Computed values

- the Σ9 (221)[1-10] symmetric tilt grain boundary in fcc Cu, pulled along its normal at 0 K with the lateral lattice held, 40-site bicrystal 2.5 Å across at its narrowest with boundaries 12 Å apart, 450 eV cutoff, strain counted from the clean bicrystal's length: r²SCAN (remark: a rearranged structure's, as it gave way in part first, so it may depend much on the loading steps) distance between the Cu–Cu neighbours stretched most by the load at the highest stress 3.62 Å, largest empty-sphere radius at the maximum stress, measured to nuclear centres 2.1 Å, largest lateral slip between neighbouring atoms at the highest stress 0.5 Å